First-principles data

When NbTa2Si6 (space group C222) (on the lattice of NbV2Si6) is calculated with RPBE, the density of states within about 0.2 eV of the Fermi energy is 0.353 states/eV per atom.